{"formula": "monoclinic CuGaTeSe", "sg": "Cc", "case": "hole carriers", "xc": "HSE06 + spin-orbit coupling", "thermopower at 900 K for a doping level of 1e+18 cm⁻³ [uV/K]": 636, "thermopower at 900 K for a doping level of 1e+19 cm⁻³ [uV/K]": 439, "thermopower at 900 K for a doping level of 1e+20 cm⁻³ [uV/K]": 253, "thermopower at 900 K for a doping level of 1e+21 cm⁻³ [uV/K]": 113}
{"formula": "trigonal calcium copper sulfide (CaCu2S2)", "sg": "P-3m1", "case": "hole carriers", "xc": "r²SCAN + spin-orbit coupling", "thermopower at 900 K for a doping level of 1e+18 cm⁻³ [uV/K]": 751, "thermopower at 900 K for a doping level of 1e+19 cm⁻³ [uV/K]": 553, "thermopower at 900 K for a doping level of 1e+20 cm⁻³ [uV/K]": 357, "thermopower at 900 K for a doping level of 1e+21 cm⁻³ [uV/K]": 177}